monoclinic KLiCdO₂ (C2/m) was studied in LDA (remark: doubtful: it includes the strain energy of another functional's geometry), where its formation energy per atom equals -1.59 eV atom⁻¹.
Within PBEsol, Sc2HfN2 (R-3m) is found to have an electron-phonon resistivity at 300 K of 27.4 μΩ-cm.
tetragonal BaAu₂Ga₂ (I4/mmm) was studied in vdW-DF-cx, where its atomic volume equals 22.9 Å3/atom.
Within HSE06, NbAg2Au (I4/mmm) is found to have a computed Eg of 0.00 eV.
Within rev-vdW-DF2, trigonal ScSnTe₃ (P-31m) is found to have a computed Eg (direct) of 0.568 eV.
Within PBEsol, rhombohedral PtAg (R-3m) (lattice fixed to that of PtPd) is found to have a density of states within about 0.2 eV of the Fermi energy of 0.373 states/eV per atom and an average electron speed at the Fermi level of 8.667 10⁵ m/s.
TiPdGe (P-62m) (+1% uniaxial strain along [11-20], other dimensions held) was studied in HSE06, where its density of states within about 0.2 eV of the Fermi energy equals 0.215 states/eV per atom, its E_strain equals 1.210 meV per atom and its stress along the uniaxial loading direction (positive for tension) equals 2.495 GPa.
monoclinic ordered GaP₀.₄As₀.₆ (Cm) (at a pressure of 6 GPa) was studied in HSE06, where its min. optical phonon freq. at Γ (imag. as negative) equals 72.29 1/cm.